{"formula": "carbon", "sg": "Fd-3m", "case": "Si at an interstitial site (Si_i), charge state 0, 2 unpaired spins", "xc": "DFT-PBEsol", "remark": "from a small supercell, whose images affect the defect strongly", "5th shortest Si–C interatomic distance [angstrom]": 1.87, "k_stretch(Si–C) for the 5th nearest C [eV/Å²]": 8.8}
{"formula": "4H-SiC", "sg": "P63mc", "case": "4H polytype, quasi-cubic (k) Si site", "xc": "DFT (r2SCAN)", "d_Si–C (4 nearest C) [angstrom]": 1.88, "radial force constant k_r between Si and each of its 4 nearest C neighbours [eV/Å²]": 10.2}